{"compound": "hydroxylated α-cristobalite SiO₂(101) (single silanols, 4.9 OH/nm²)", "system": "band of the antisymmetric N-H stretch of NH2 bonded to Mo (one mode per cell) at the reacting site after the step O-MoCl4* + NH3 → O-MoCl3(NH2)* + HCl (earlier: MoCl5 binds at O-H and loses Cl as HCl), supercell cross-section 1.6 nm²", "method": "r²SCAN+rVV10", "remark": "not checked against measurements; the product may have lower forms", "surface-normal component of the infrared intensity per cell [km/mol]": 0.1}
{"compound": "Si(100)-(2×1):H with one H bonded to each Si of every dimer", "system": "band of the C-H stretch of CH bonded to two C and Hf (5 modes per cell) at the reacting site after the step Si-H* + HfCp(NMe2)3 → Si-Hf(C5H5)(NMe2)2* + HNMe2, supercell cross-section 1.2 nm²", "method": "rev-vdW-DF2", "remark": "not checked against measurements; the product may have lower forms", "surface-normal component of the infrared intensity per cell [km/mol]": 1.7}